formula, space group, case, method, remark, WF [eV]
LaCoSb2, P4/nmm, "(100) surface, 10.9 Å film", r2SCAN+rVV10, -, 4.0
Mg₂Y₃Au₃In, Amm2, "(010) facet, slab thickness = 13.0 Å", GGA-PBEsol, -, 3.5
Ir, -, "(0001) film, about 13 Å thick", HISS+SOC, -, 5.5
Co₂Pt, -, "(110) surface slab, around 7 Å thick, {100} surface in the parent cubic setting", GGA-PBEsol, -, 5.2
BaAgSi, -, "(11-20) surface slab, about 11 Å thick, orientation given in the ordered crystal's axes, with gold in place of the outermost silver", r²SCAN, -, 3.2
ZrAuIn, P6₃/mmc, "(11-20) facet, slab thickness = 4.8 Å", GGA-PBEsol, -, 4.4
Ca₄PdIn, C2/c, "(001) facet, slab thickness = 5.6 Å", r2SCAN+SOC, -, 2.8
ScMoO2, R-3m, "(11-20) surface, 9.1 Å film", r2SCAN+rVV10, "doubtful: a missing or small moment may come from starting with too little spin, or none", 2.6
FeAl₅, Pmma, "(001) facet, slab thickness = 13.9 Å", HSE, -, 4.4
Fe2Al, -, "(0001) film, about 10 Å thick ({111} on the underlying cubic axes)", optB86b-vdW, -, 4.1
MgZrNi₂, -, "(010) surface slab, thickness ≈ 10 Å, indices referred to the ordered cell", r²SCAN, -, 3.8
Pd₃Se₄, C2/m, "(001) facet, slab thickness = 11.1 Å", r²SCAN, -, 5.4
Pd₄Au₅, I4/mmm, "(100) facet, slab thickness = 4.3 Å", LDA, doubtful, 5.2
La3Pd2Au3, Cmcm, "(110) surface, 7.7 Å film", r2SCAN+SOC, -, 3.1
Ti₃In₂Se₆, C2/m, "(010) facet, slab thickness = 10.6 Å", HSE, -, 4.3
LaAg₂Si₂, I4/mmm, "(100) facet, slab thickness = 6.4 Å", r²SCAN, -, 3.9
Sr₃Ir₂Ga₄, C2/m, "(010) facet, slab thickness = 6.7 Å", vdW-DF, -, 2.7
Au₇Cu₂, P-62m, "(10-10) facet, slab thickness = 6.7 Å", r2SCAN+D3(BJ), doubtful, 5.1
MoAl₂, Cmcm, "(001) facet, slab thickness = 9.2 Å", GGA-PBEsol, -, 4.4
MgHfBi, -, "(100) surface slab, film thickness ca. 11 Å, Miller indices {110} in the underlying tetragonal lattice, Cd substitution at the outermost Mg positions", LDA, -, 4.1
RuRh₄Pt₄, I4/mmm, "(100) facet, slab thickness = 16.3 Å", r²SCAN, -, 4.8
MgHf₂Ni₄Al, P-3m1, "(10-10) facet, slab thickness = 10.7 Å", GGA-PBEsol, -, 3.9
HfNb₃C₂N₂, Cm, "(010) facet, slab thickness = 4.6 Å", r2SCAN+SOC, -, 3.9
PdNi₃GeSi, P3m1, "(11-20) facet, slab thickness = 7.9 Å", HSEsol, -, 5.1